{"compound": "PuTe", "space_group": "Fm-3m", "method": "r²SCAN+rVV10", "ε_2^inter(3 eV)": 4.9, "ε_2^inter(5 eV)": 7.2}
{"compound": "orthorhombic Zr2Al", "space_group": "Cmcm, orthorhombic", "method": "DFT-r2SCAN", "ε_2^inter(3 eV)": 15, "ε_2^inter(5 eV)": 8.0}
{"compound": "monoclinic Ca2Ir3Si5", "space_group": "C2/c, monoclinic", "method": "DFT-r2SCAN", "ε_2^inter(0.5 eV)": 42, "ε_2^inter(0.75 eV)": 38, "ε_2^inter(1 eV)": 29, "ε_2^inter(1.25 eV)": 25, "ε_2^inter(1.5 eV)": 19, "ε_2^inter(2 eV)": 15}
{"compound": "tetragonal NiZnGa4", "space_group": "I4/mcm, tetragonal", "method": "DFT-r2SCAN", "ε_2^inter(0.5 eV)": 106, "ε_2^inter(0.75 eV)": 73, "ε_2^inter(1 eV)": 44, "ε_2^inter(1.25 eV)": 33, "ε_2^inter(1.5 eV)": 32, "ε_2^inter(2 eV)": 32}
{"compound": "tetragonal Ba2Ag3AuSb4", "space_group": "P-4m2, tetragonal", "method": "r²SCAN+rVV10", "ε_2^inter(0.5 eV)": 42, "ε_2^inter(0.75 eV)": 24, "ε_2^inter(1 eV)": 9.4, "ε_2^inter(1.25 eV)": 5.5, "ε_2^inter(1.5 eV)": 5.6, "ε_2^inter(2 eV)": 11}
{"compound": "cubic La6Sn2CN", "space_group": "Fm-3m, cubic", "method": "DFT-r2SCAN", "ε_2^inter(3 eV)": 11, "ε_2^inter(5 eV)": 10}
{"compound": "cubic NiPtCuGa", "space_group": "F-43m, cubic", "method": "DFT-r2SCAN", "ε_2^inter(3 eV)": 9.4, "ε_2^inter(5 eV)": 7.0}
{"compound": "LuPd5As", "space_group": "P4/mmm", "method": "DFT-r2SCAN", "ε_2^inter(0.5 eV)": 11, "ε_2^inter(0.75 eV)": 14, "ε_2^inter(1 eV)": 19, "ε_2^inter(1.25 eV)": 27, "ε_2^inter(1.5 eV)": 38, "ε_2^inter(2 eV)": 30}
{"compound": "Y2NiGe6", "space_group": "Cmmm", "method": "DFT-r2SCAN", "ε_2^inter(3 eV)": 15, "ε_2^inter(5 eV)": 9.6}
{"compound": "PdAgAu", "space_group": "C2", "method": "DFT-r2SCAN", "ε_2^inter(3 eV)": 9.8, "ε_2^inter(5 eV)": 4.7}
{"compound": "monoclinic Ba2Y3S6", "space_group": "C2/m, monoclinic", "method": "r²SCAN+rVV10", "ε_2^inter(3 eV)": 0.20, "ε_2^inter(5 eV)": 3.6}
{"compound": "trigonal HgSbAs", "space_group": "P3m1, trigonal", "method": "r²SCAN+rVV10", "ε_2^inter(0.5 eV)": 43, "ε_2^inter(0.75 eV)": 27, "ε_2^inter(1 eV)": 22, "ε_2^inter(1.25 eV)": 25, "ε_2^inter(1.5 eV)": 31, "ε_2^inter(2 eV)": 45}
{"compound": "tetragonal LaSbS", "space_group": "P4/nmm, tetragonal", "method": "r²SCAN+rVV10", "ε_2^inter(0.5 eV)": 0.46, "ε_2^inter(0.75 eV)": 1.0, "ε_2^inter(1 eV)": 7.6, "ε_2^inter(1.25 eV)": 13, "ε_2^inter(1.5 eV)": 6.5, "ε_2^inter(2 eV)": 4.6}
{"compound": "cubic YRuGa3", "space_group": "Pm-3m, cubic", "method": "DFT-r2SCAN", "ε_2^inter(3 eV)": 15, "ε_2^inter(5 eV)": 10}
{"compound": "orthorhombic YbMgGe", "space_group": "Pnma, orthorhombic", "method": "DFT-r2SCAN", "ε_2^inter(0.5 eV)": 31, "ε_2^inter(0.75 eV)": 16, "ε_2^inter(1 eV)": 14, "ε_2^inter(1.25 eV)": 11, "ε_2^inter(1.5 eV)": 10, "ε_2^inter(2 eV)": 22}
{"compound": "BaPd4Pt", "space_group": "Cmmm", "method": "DFT-r2SCAN", "ε_2^inter(3 eV)": 11, "ε_2^inter(5 eV)": 5.6}